non-crystalline In–Ga–Zn oxide with [In]:[Ga]:[Zn] = 2:3:1, Ga atom (bonded to 5 O at 1.85 to 2.02 Å), quenched structure 8, no defects
functional: r²SCAN
remark: such values missed their lab check; a learned potential made the glass
C_Q (e²qQ/h) of ⁷¹Ga: -13.4 MHz
EFG tensor asymmetry: 0.79

Gd-doped monoclinic Hf₀.₂₅Zr₀.₇₅O₂ (P21/c) with Gd on 12.5% of cation sites and charge-compensating vacancies on 3.12% of O sites, zero stress, one Zr₂₁Hf₇Gd₄O₆₂ special quasirandom structure (SQS)
functional: r2SCAN+rVV10
remark: not checked against measurements; the polar phase is strongly distorted; a more distorted form of the stress-free polar phase is lower
E − E_Pca2_1: -32.1 meV per formula unit

regular Al-O bond near the Al₂O₃/4H-SiC(0001) interface, 1.3 Å into the amorphous Al2O3 from interface 1, the Si face, (0001), of 4H-SiC against Al2O3, total charge 0, reaction: among the atoms of Al-O + HF, a step that breaks O-H and forms O-H
functional: HISS + transition-state theory with a kT/h prefactor
remark: one path at one site in one model; a more direct path may be much lower; not checked against measurements
log10(k_f/s⁻¹) with zero-point energy correction at 125 °C: -0.3
log10(k_f/s⁻¹) with zero-point energy correction at 400 °C: 5.3
log10(k_rev/s⁻¹) with zero-point energy correction at 125 °C: 4.7
log10(k_rev/s⁻¹) with zero-point energy correction at 400 °C: 8.3

Si₃H₈* → SiH₃SiHSiH₃* + H* on Co/Si-terminated CoSi(100) with 0.6 iPr-dad per nm², 1.56 nm² cell, iPr-dad: 1,4-diisopropyl-1,4-diazabutadiene
functional: r2SCAN+rVV10//rev-vdW-DF2
remark: the same calculation in rev-vdW-DF2 missed its lab check on clean surfaces' barriers; an adsorbate has partly split; an adsorbed state may be short-lived; it may split as it lands; the slab's lower magnetic state isn't used
activation energy from the adsorbed reactant: 0.34 eV

baddeleyite (zirconium oxide), La_Zr–Hᵢ, charge -1, spin 1/2, about C1 symmetry, nucleus: Zr with 7 O at 2.14 to 2.23 Å and 1 H at 2.37 Å, with the most spin
functional: PBEsol on HSE06 geometries
remark: not checked against measurements; this charge is never the stable one
⁹¹Zr quadrupole coupling constant C_Q: -19.8 MHz

aqueous oxidation of the Si-Si bond of SiH2(NH2)-SiH3 (a cluster model of silicon-rich nitride) by peracetic acid, microsolvated by 3 additional H2O, c(etchant) = 1 mol/L, oxidation in multiple steps
functional: PBE0-D3(BJ)/SMD//B3LYP-D4
remark: this method missed its lab check; the change with temperature is unreliable; probably overstates the barrier, as another protonated group would leave first
log10(k_Eyring/s⁻¹) per bond at 80 °C with 1 mol/L etchant: 8.2

amorphous GaZnO_x (Ga/Zn = 2/1), O atom (bonded to 1 Ga and 2 Zn; 2.96 Å from the defect) at interstitial H (charge -1; as a hydroxyl; nearest metals Ga at 2.4 Å, Zn at 2.5 Å, Zn at 2.6 Å, Zn at 2.6 Å and Ga at 2.7 Å)
functional: LAK on r2SCAN geometries
remark: such values missed their lab check; a learned potential made the glass; metals trap two of the electrons; includes a lasting rearrangement of the glass
¹⁷O QCC (C_Q): 4.67 MHz

polar orthorhombic (Pca21) Hf0.75Zr0.25O2 with Ca on 6.25% of the cation sites and compensating vacancies on 3.12% of the O sites, stress-free, one quasi-random Hf23Zr7Ca2O62 cell, uniform polarization reversal through the tetragonal structure
functional: LDA
remark: the same calculation in r2SCAN+rVV10 missed its lab check; the tetragonal structure is distorted; real films switch at far lower fields
intrinsic E_c from the steepest slope of the path (forward): 12.1 MV/cm
backward-switching intrinsic E_c, from the steepest gradient of the energy–polarization path: 12.1 MV/cm

NH₂-terminated GaN(0001) with NH₃ replacing NH₂ on one in four of the top Ga atoms, C atom (in C2H3O2, which has no bond to the surface; bonded to 2 O and C) of reacted acetic acid (split into C2H3O2 (with no bond to the surface) and H (on N)), surface concentration Γ = 0.95 nm⁻²
functional: r2SCAN on r2SCAN+rVV10 geometries
remark: the slab has an unscreened polarization field; other products may be lower
Bader charge on C in the ground state: 1.68 e
net Bader charge of the core-ionized carbon atom, core-hole charge included: 0.46 e
gain in QTAIM electron population of the adsorbate due to the core hole (exaggerates the charge transfer): 0.14

hydroxylated w-ZnO(10-10) (3.0 terminal OH, 3.0 bridging OH and 3.0 H₂O per nm²), reaction O-H* + Ta(NMe2)5 → O-Ta(NMe2)4* + HNMe2 (first ligand exchange), 1.34 nm² slab cell
functional: r2SCAN+rVV10
remark: this method missed its lab check on barriers; a barrierless path may exist; crowded by its periodic images
activation energy with respect to the adsorbed reactant: 0.05 eV
apparent activation energy (TS relative to the separated reactants): -1.04 eV
E_b,rev referenced to the adsorbed products: 0.34 eV

A-type lanthanum(III) oxide, point defect Fe_La, M_tot = 5 μ_B at q = +4, M_tot = 4 μ_B at q = +3
functional: r²SCAN
remark: the same atoms are lower as another defect; the spin is unsure; may be a broken-symmetry spin state; one charge would lose its carrier to a band; the host itself traps this carrier about as well; this method missed its lab check
E(4+/3+) - E_VBM: -0.05 eV
E_CBM - E(4+/3+): 4.28 eV

an α-In2Se3-type monolayer of In2SSe2 (S-In-Se-In-Se from the bottom), the polar form is the one with its fourfold metal below, in a form with sixfold metals and the middle anion off-centre, on the polar form's lattice
functional: r2SCAN+rVV10
remark: not checked against measurements
total-energy difference E − E(polar): -27.74 meV per 5-atom cell

vacuum-separated HfO₂ (112) slab containing 8 cation planes and constructed from the tetragonal structure (space group P42/nmc), Miller indices referred to a 3.6 × 3.6 × 5.2 Å cell, 1 H₂O adsorbed per 36 Å² surface cell on each side
functional: PBEsol on r2SCAN+rVV10 geometries
remark: the same calculation in r2SCAN+rVV10 missed its lab check; the bare film is only metastable; it may have no barrier to the lower form; only metastable
adsorption energy per H₂O relative to the bare film (negative if favorable): -2.479 eV

Ni(dmap)2 adsorbed on Ni/Si-terminated NiSi(111) precovered with 13.0 Si per nm², 1.54 nm² cell, dmap: 1-dimethylamino-2-propoxide
functional: optB88-vdW//rev-vdW-DF2
remark: the same calculation in rev-vdW-DF2 missed its lab check on clean surfaces; an adsorbed state may be short-lived; the search may have missed a lower arrangement of the layer; the clean surface was searched harder than the layer; it binds differently on the clean surface
change in adsorbate binding energy from the clean surface (positive = weakened, negative = strengthened): 2.87 eV

a regular Al-O bond near the interface of amorphous Al2O3 on amorphous SiO2, 0.6 Å into the amorphous Al2O3 from interface 1, total charge 0, reaction: among the atoms of Al-O + HF, a step that breaks Al-O, Al-O, Al-F and O-H and forms Al-F, Al-F, O-H and O-H
functional: r2SCAN + transition-state theory with a kT/h prefactor
remark: one path at one site in one model; a more direct path may be much lower; not checked against measurements
log10(k_f/s⁻¹) with zero-point energy correction at 125 °C: -19.9
log10(k_f/s⁻¹) with zero-point energy correction at 400 °C: -6.2
log10(k_rev/s⁻¹) with zero-point energy correction at 125 °C: -15.4
log10(k_rev/s⁻¹) with zero-point energy correction at 400 °C: -3.6

AlNTi₂ [P6₃/mmc], Li diffusion by exchange with a vacancy, on the Al sublattice, in a pair with one Al vacancy
functional: optB86b-vdW on r2SCAN geometries
remark: the same calculation in r2SCAN missed its lab check
diffusion activation energy at constant vacancy concentration: 0.84 eV

Si₀.₅Ge₀.₅(100)-(2×1) at 1 ML H coverage (one H on each dimer atom), band of the bend of GeH bonded to Ge and two Si (2 modes per cell) at the reacting site after the step Si-H* + Hf(NEtMe)4 → Si-Hf(NEtMe)3* + HNEtMe, lateral cell size 1.2 nm²
functional: PBEsol
remark: not checked against measurements; one random arrangement of the alloy; the product may have lower forms
per-cell infrared absorption intensity for light polarized normal to the surface: 0.3 km/mol

ordered Mg₀.₅Zn₀.₅O [Pmc2₁], point defect Y_Zn, ordered alloy
functional: DD-RSH-CAM
d_NN(Y–O) at q = +1: 2.10 angstrom
yttrium displacement from the lattice site in the +1 charge state: 0.11 angstrom

bare Ni(111), reaction SiMe3(NMe2) → SiMe3* + NMe2* (dissociative adsorption), 0.83 nm² cell
functional: r2SCAN+rVV10
ΔZPE_ads before reaction: -0.02 eV

H interstitial near the amorphous ZrO₂/amorphous Al₂O₃ interface, within amorphous ZrO₂, 1.9 Å off interface 2, attached to 1 O in charge state q = +1, to 2 Zr in charge state q = -1
functional: r²SCAN
remark: one site in one model; a metastable level in HSE06; the glass itself may hold the carrier; the H stays a proton, with its electrons on the stack's own atoms; the same calculation in HSE06 missed its lab check
(+1/0) charge transition level above the VBM of amorphous ZrO₂: 3.54 eV

a free-standing (0001) film of 7 cation layers cut from wurtzite (P63mc) AlN, 2×2 cell, with 3 × (OH⁻ added on the positive face and H⁺ added on the negative face), doped with 1 Sc for Al per 33 Å² cell, dopants in the middle layers
functional: r2SCAN+rVV10
remark: not checked against measurements; sensitive to the arrangement of H; the k-mesh can miss a band edge
ionization potential (IP) on the positive-polarization side: 5.38 eV
ionisation energy I of the surface with negative bound charge: 3.58 eV
electron affinity (positive polarization face): 2.59 eV
EA (negative polar face): 0.78 eV
calculated bandgap (counting any surface states): 2.8 eV

initially bare amorphous InGaZnO4, then modified (O replaced by 2 F: 0.9 per nm²), recoil ejection of InF from the surface, kick along the outward normal to the group InF as a whole with ligands that it shared with its neighbours, which has 3 In-O and 1 F-Ga bonds to the surface and whose In lies 1.10 Å below the highest atom, 1.16 nm² cell at 0 K, one trajectory after a recoil of 13.1 eV
functional: r2SCAN molecular dynamics
remark: a learned potential made the glass
potential energy change at 132.43 fs: 9.82 eV
potential energy change at 174.42 fs: 10.09 eV

non-crystalline In–Ga–Zn oxide with [In]:[Ga]:[Zn] = 1:2:1, O atom (bonded to 1 In, 1 Ga and 1 Zn; 3.75 Å from the defect) at interstitial H (charge +1; as a hydroxyl; nearest metals Zn at 2.3 Å, In at 2.4 Å, Ga at 2.6 Å, In at 2.6 Å and Ga at 2.8 Å)
functional: r²SCAN
remark: such values missed their lab check; a learned potential made the glass
¹⁷O QCC (C_Q): 5.44 MHz
EFG tensor asymmetry: 0.21

Ru(EtCp)2 adsorbed on fluorinated anatase TiO2(101), with 5.2 terminal F and 5.2 bridging F per nm², molecular adsorption, coverage 0.86 nm⁻²
functional: r2SCAN+rVV10
remark: not checked against measurements; the gap nearly closes, so it's sensitive to the cell and method
adsorption energy, defined as E(adsorbate/surface) − E(surface) − E(free adsorbate): -1.23 eV

tetragonal (P42/nmc) ZrO2 with Sc on 6.25% of the cation sites and Cl on 3.12% of the anion sites, stress-free, one quasi-random Zr30Sc2O62Cl2 cell
functional: HSE06
remark: not checked against measurements; the tetragonal cell is distorted, and is tetragonal only on average
calculated bandgap (counting any defect levels): 5.3 eV

gallium(III) phosphide (GaP), Si_Ga–V_Ga, charge 0, spin 1, about Cs symmetry, nucleus: Ga with 4 P at 2.35 to 2.38 Å, 2.35 Å from the atom with the most spin, mean of 2 alike
functional: PBEsol on HSE06 geometries
∫(ρ↑ − ρ↓) dV over the atom's Voronoi cell: 0.014 electrons

extra Ni atom in organosilicate glass (SiCOH) with CH₂ as a quarter of its bridges, net charge 0, mean of the cells
functional: r2SCAN+rVV10 on r2SCAN geometries
remark: not checked against measurements; the glass is a bond-switching model
barrier for 10 Å migration out of its deepest site: 1.33 eV

the reaction SiHCl3* → SiHCl2* + Cl* on Si-terminated PtSi(011) (axes b < a < c) precovered with 3.8 CH2CHCH2 per nm², 1.58 nm² cell
functional: harmonic transition-state theory on RPBE//rev-vdW-DF2
remark: the barrier may be too high, as the path starts above the reactants' lowest state; the layer rearranges into a higher form than its reference, and a lower one may exist; DFT didn't follow the whole path
log10 k_b (s⁻¹ per site, unit coverages) at 300 °C: -12.5
base-10 logarithm of the reaction probability per incident gas molecule at 300 °C, if not blocked by the layer: -27.2

gas-phase dissociative electron attachment e⁻ + MnCp(CO)(OH2) → Mn(CO)(OH2)⁻ (as loosely held pieces) + Cp
functional: B2GP-PLYP-D3(BJ)//ωB97X-D3(BJ)
remark: not checked against measurements; a ground state's spin is unsure; spin-contaminated
0 K thermochemical limit for the reaction: 2.62 eV

clean GaAs(001)-c(4×4)β, reaction SbH3(g) → SbH2* + H* (dissociative adsorption) at the two atoms of one dimer (bare As and bare As), the dimer is the middle one of its block, 1.28 nm² cell
functional: HSE06-D3(BJ)//r2SCAN+rVV10
remark: r2SCAN+rVV10 missed its lab check on barriers
activation energy with respect to the adsorbed reactant: 1.45 eV
apparent activation energy (TS relative to the separated reactants): 0.92 eV
energetic span of the reaction path (largest rise from any state to a later one): 1.45 eV

α-cristobalite SiO₂(101) with a single-silanol density of 4.9 nm⁻², band of the symmetric N-C stretch of CH3 bonded to N (mixed with the rock of CH3 bonded to N; 3 modes per cell) at the reacting site after the step B-O-H* + Hf(NMe2)4 → B-O-Hf(NMe2)3* + HNMe2 (earlier: BCl3 binds at O-H and loses Cl as HCl, then H2O replaces the grafted group's Cl with OH, releasing HCl (twice)), lateral cell size 1.6 nm²
functional: r2SCAN+rVV10
remark: such values missed their lab check in r2SCAN+rVV10; the product may have lower forms
ν̃_harm of the band's lowest-wavenumber component: 964 1/cm
harmonic wavenumber of the highest mode in the band: 991 1/cm

gas-phase dissociative ionization e⁻ + MnCp(CO)(OH2) → Mn(CO)(OH2)⁺ + Cp + 2 e⁻
functional: B2GP-PLYP-D3(BJ)//ωB97X-D3(BJ)
remark: not checked against measurements; a ground state's spin is unsure; spin-contaminated
0 K thermochemical limit for the reaction: 8.91 eV